Calculated properties

Task: estimate the r²SCAN+rVV10 result for the etch step (*O)3Si(OH) + HF(g) + H2O(g) → (*O)3SiF + H2O(g) + H2O(g) (HF replacing OH, with H2O as the proton's relay) on OH-covered amorphous SiO₂ (4.1 nm⁻²) (1.45 nm² cell, Si site starting with 1.60, 1.63, 1.64 and 1.64 Å bonds to O) (remark: one patch of a glass that a learned potential made; one site of one small amorphous model; the surface is metastable, as it has a lower form).
Answer: net Bader charge on the reacting Si atom at the saddle point 3.36 e and net Bader charge on the reacting F atom at the saddle point -0.84 e